Simulation summary

HSE12s run on Hf2Ga2Al (space group Fdd2, #43), N_i^×, cell size N_atoms = 30 finished: near-Fermi-level density of states (DOS, window half-width ≈ 0.4 eV) = 0.325 states/eV per atom
HISS run on MgPb2SSe2 (space group Imm2), (010) surface, 8.8 Å film (remark: doubtful: it includes the strain energy of another functional's geometry) finished: E_surf = 0.3 J/m^2
r²SCAN run on SrCu3O4 (space group Cmmm, #65) (remark: doubtful) finished: near-Fermi-level density of states (DOS, window half-width ≈ 0.4 eV) = 0.365 states/eV per atom
GGA-PBEsol run on MnWN2 (space group P6_3/mmc, #194), Sb_W, 1/8 substitution finished: near-Fermi-level density of states (DOS, window half-width ≈ 0.4 eV) = 0.461 states/eV per atom, spin polarization near the Fermi level = -20.74 %, highest spin moment of any atom = 2.148 Bohr magnetons
HSE run on TiPtO4 (space group I41md), P substituting for O (next to 2 Pt and 1 Ti), 1 in 24 (remark: doubtful) finished: calculated widest DOS gap near the Fermi level E_F = 0.983 eV
r2SCANh run on La2FeAlO6 (space group C2/m, #12) (remark: doubtful) finished: calculated widest DOS gap near the Fermi level E_F = 2.940 eV
TPSSh run on Ba8Sb4OH2 (space group I4/mmm), neutral Ba vacancy (next to 4 H), 30-atom cell (remark: doubtful: the moment doesn't fit the electron count, so bands are partly filled on this k-mesh) finished: calculated widest DOS gap near the Fermi level E_F = 0.713 eV, calculated HOMO-LUMO energy gap ΔE_HL = 0.000 eV, total spin magnetic moment of the cell = 0.995 Bohr magnetons, highest spin moment of any atom = 0.076 Bohr magnetons
HSE run on Ti2Nb2GaC3 (space group P63/mmc), Mn substituting for Ti, 25% Mn finished: near-Fermi-level density of states (DOS, window half-width ≈ 0.4 eV) = 0.283 states/eV per atom, spin polarization near the Fermi level = -4.17 %, total spin magnetic moment of the cell = 4.201 Bohr magnetons, highest spin moment of any atom = 3.814 Bohr magnetons
GGA-PBEsol run on NaAgIn2Te4 (space group I-4, #82), Ag_In^× (site 2 of 2), cell size N_atoms = 32 (remark: doubtful: the moment doesn't fit the electron count, so bands are partly filled on this k-mesh) finished: total spin magnetic moment of the cell = 0.520 Bohr magnetons, highest spin moment of any atom = 0.040 Bohr magnetons
SOGGA11 run on orthorhombic CuGeO3 (remark: not the ground state) finished: highest spin moment of any atom = 0.000 Bohr magnetons
PET-OMAD-S (machine-learned potential) run on HfAuCuIn (space group F-43m, #216) finished: wavenumber of the lowest-lying optical phonon at the Brillouin zone centre (negative if imaginary) = 100.2 cm^-1
HSE run on Mg5AgSn4 (space group P4/mmm), (110) surface, 4.7 Å film (remark: doubtful: it includes the strain energy of another functional's geometry) finished: E_surf = 0.5 J/m^2